Computed values

orthorhombic MnCoPd₂ in Pmmm, No. 47, ε_biax = +2.4% in the (100) plane by DFT (PBE) -> cell volume per atom 14.5 Å³ per atom